crystal, symmetry, system, theory, remark, result
MoC, No. 187, "solute Pd atoms, rich limits from the elemental reference phases or the onset of spontaneous vacancy formation, neglecting secondary compound phases", RPBE on r2SCAN geometries, not checked against measurements, "equilibrium activation energy of diffusion as an interstitial, from its most stable site (Mo-rich) 7.72 eV; equilibrium activation energy of diffusion as an interstitial, from its most stable site (C-rich) 8.09 eV"
TaN, No. 189, "solute Mg atoms, rich limits from the elemental reference phases or the onset of spontaneous vacancy formation, neglecting secondary compound phases", RPBE on r2SCAN geometries, not checked against measurements; may not be converged with the cell's size; this route is in doubt, "equilibrium activation energy of diffusion as an interstitial, from its most stable site (Ta-rich) 9.83 eV; equilibrium activation energy of diffusion as an interstitial, from its most stable site (N-rich) 11.80 eV"
Nb2N, P-31m, "dissolved Ir, rich limits set by the pure elements or spontaneous vacancies, ignoring other compounds", r2SCAN, "not checked against measurements; a lower, disordered structure isn't counted; this route is in doubt", "equilibrium activation energy of diffusion as an interstitial, from its most stable site (Nb-rich) 3.86 eV; equilibrium activation energy of diffusion as an interstitial, from its most stable site (N-rich) 5.44 eV"
ZrC, Fm-3m, "dissolved Os, rich limits set by the pure elements or spontaneous vacancies, ignoring other compounds", r2SCAN, not checked against measurements, "equilibrium activation energy of diffusion as an interstitial, from its most stable site (Zr-rich) 5.68 eV; equilibrium activation energy of diffusion as an interstitial, from its most stable site (C-rich) 6.82 eV"
HfB₂, No. 191, "solute Ta atoms, rich limits from the elemental reference phases or the onset of spontaneous vacancy formation, neglecting secondary compound phases", optB86b-vdW on r2SCAN geometries, not checked against measurements; may not be converged with the cell's size; this route is in doubt, "equilibrium activation energy of diffusion as an interstitial, from its most stable site (Hf-rich) 15.00 eV; equilibrium activation energy of diffusion as an interstitial, from its most stable site (B-rich) 18.13 eV"
Ta₄N₅, No. 87, "solute Rh atoms, rich limits from the elemental reference phases or the onset of spontaneous vacancy formation, neglecting secondary compound phases", optB86b-vdW on r2SCAN geometries, not checked against measurements, "equilibrium activation energy of diffusion as an interstitial, from its most stable site (Ta-rich) 6.29 eV; equilibrium activation energy of diffusion as an interstitial, from its most stable site (N-rich) 5.15 eV"
RhSi, Pnma, "dissolved Ag, rich limits set by the pure elements or spontaneous vacancies, ignoring other compounds", RPBE on r2SCAN geometries, not checked against measurements, "equilibrium activation energy of diffusion as an interstitial, from its most stable site (Rh-rich) 3.00 eV; equilibrium activation energy of diffusion as an interstitial, from its most stable site (Si-rich) 4.05 eV"
TiSi₂, No. 63, "solute Ag atoms, rich limits from the elemental reference phases or the onset of spontaneous vacancy formation, neglecting secondary compound phases", r2SCAN, not checked against measurements, "equilibrium activation energy of diffusion as an interstitial, from its most stable site (Ti-rich) 6.17 eV; equilibrium activation energy of diffusion as an interstitial, from its most stable site (Si-rich) 5.47 eV"